{"formula": "Co2NiGe6", "sg": "Immm", "xc": "DFT (r2SCAN)", "mass density [g cm⁻³]": 7.65, "energy relative to competing phases [meV per atom]": 42, "cohesive energy (E_coh) [eV atom⁻¹]": 4.22, "Fermi-level density of states [per eV per atom]": 0.26}
{"formula": "Sc15Ga5Sn4", "sg": "Cmcm", "xc": "DFT (r2SCAN)", "mass density [g cm⁻³]": 4.69, "energy relative to competing phases [meV per atom]": 4, "cohesive energy (E_coh) [eV atom⁻¹]": 4.32, "Fermi-level density of states [per eV per atom]": 0.61}
{"formula": "La4NiS3", "sg": "P2/c", "xc": "DFT (r2SCAN)", "mass density [g cm⁻³]": 5.71, "energy relative to competing phases [meV per atom]": 54, "cohesive energy (E_coh) [eV atom⁻¹]": 5.49, "Fermi-level density of states [per eV per atom]": 0.54}
{"formula": "MgSnO2(OH)2", "sg": "Pm", "xc": "r2SCAN+rVV10", "mass density [g cm⁻³]": 4.40, "energy relative to competing phases [meV per atom]": 78, "cohesive energy (E_coh) [eV atom⁻¹]": 4.52}
{"formula": "rhodium metal (Rh)", "sg": "Fm-3m", "xc": "DFT (r2SCAN)", "mass density [g cm⁻³]": 12.46, "energy relative to competing phases [meV per atom]": 0, "cohesive energy (E_coh) [eV atom⁻¹]": 5.44, "Fermi-level density of states [per eV per atom]": 1.24, "lab value": "density 12.39 g/cm³ (fcc, 293 K), cohesive energy 5.76 eV per atom (heat of sublimation)"}
{"formula": "Co3Si", "sg": "Fm-3m", "xc": "DFT (r2SCAN)", "mass density [g cm⁻³]": 7.99, "energy relative to competing phases [meV per atom]": -1, "cohesive energy (E_coh) [eV atom⁻¹]": 4.95, "Fermi-level density of states [per eV per atom]": 0.70}
{"formula": "Al17O21N3", "sg": "P1", "xc": "DFT (r2SCAN)", "mass density [g cm⁻³]": 3.70, "energy relative to competing phases [meV per atom]": 52, "cohesive energy (E_coh) [eV atom⁻¹]": 6.31}
{"formula": "Sb3(AsN2)(N3)8", "sg": "P-1", "xc": "r2SCAN+rVV10", "mass density [g cm⁻³]": 2.99, "energy relative to competing phases [meV per atom]": 640, "cohesive energy (E_coh) [eV atom⁻¹]": 3.93}